According to r2SCAN shifted to the HSE06 gap, Ag5Cl2F3 in C2/m has a n(0) of 2.02, a clamped-ion dielectric permittivity ε(∞) of 4.07, a refractive index at 589 nm of 2.11, a Δn(λ → ∞) of 0.048, a birefringence at a wavelength of 589 nm of 0.079 and an absorption threshold for vertical transitions at α = 1 μm⁻¹ of 2.71 eV.
At the r²SCAN level, RbSe2IO8 in C2/m shows an electron effective mass along b of 0.30 m0, a conduction-band effective mass 15° off the bc-plane normal of 2.0 m0 and an effective electron mass at 15° to the c direction of 20 m0.
According to r²SCAN, UNiGa5 in P4/mmm has an electric field gradient Vzz at Ni of -3.32 ×10²¹ V/m², a Ni quadrupolar asymmetry parameter ηQ of 0.00, an abs(CQ) for Ni of 13.0 MHz and a maximum nickel nuclear quadrupole resonance (NQR) frequency of 6.50 MHz.
According to r2SCAN+rVV10 shifted to the HSE06 gap, BaTe3S6 in Cmc21 has a calculated absorption onset relative to the band gap of 0.39 eV, an absorption threshold for vertical transitions at α = 10 μm⁻¹ of 1.83 eV, an α_direct at λ = 589 nm of 19 per μm and a theoretical maximum power conversion efficiency of a 0.5 μm thick solar cell from direct absorption of 23.4 %.
According to r²SCAN, NaCa2SbO in P4/mmm has an effective mass of electrons of 0.22 m0.
According to r²SCAN, Ti4PdIn5 in P4/mmm has a C11 of 168 GPa, a C12 of 52.2 GPa, a C13 of 74.6 GPa, a C33 of 136 GPa, a C44 of 80.4 GPa and a C66 of 45.5 GPa.
At the r²SCAN level, HfTi2Ni2Pd2As4 in Pm shows an avg. Bader charge (Hf) of 1.72 e, an avg. Bader charge (Ti) of 1.45 e, an avg. Bader charge (Ni) of -0.11 e, an avg. Bader charge (Pd) of -0.59 e and an avg. Bader charge (As) of -0.81 e.
At the r2SCAN+rVV10 level, C7H8N2O4S in P-1 shows a DOS effective mass md* of the conduction band of 9.5 m0, an effective conduction band density of states (300 K) of 7.3e+20 cm⁻³, an energy separation between the two lowest conduction bands of 0.06 eV, a hole effective mass of 12 m0, a hole density-of-states effective mass of 11 m0 and an effective density of states for holes at T = 300 K of 9.6e+20 cm⁻³.